Simulation summary

DFT-r2SCAN run on Mg2Ir5GaB2 (magnesium iridium gallium boride) (P4/mbm, No. 127) finished: energy of formation = -0.58 eV per atom
DFT-r2SCAN run on Ca2Ga2Se2S3 (P-3m1, No. 164) finished: energy of formation = -1.37 eV per atom
DFT-r2SCAN run on Hf-Pd-Al compound HfPd2Al5 (I4/mmm, No. 139) finished: energy of formation = -0.69 eV per atom
DFT-r2SCAN run on HfNbAg (P4/nmm) finished: energy of formation = -0.08 eV per atom
DFT-r2SCAN run on Ti3Ge2 (titanium germanide) (P4/mbm, No. 127) finished: energy of formation = -0.70 eV per atom
DFT-r2SCAN run on La3AlGe (lanthanum aluminum germanide) (Fmmm, No. 69) finished: energy of formation = -0.60 eV per atom
r²SCAN+rVV10 run on Pb2(SO4)F2 (C2/c, No. 15) finished: energy of formation = -1.96 eV per atom
r²SCAN+rVV10 run on ordered Ga0.5Al0.5N (P3m1, No. 156) finished: energy of formation = -1.19 eV per atom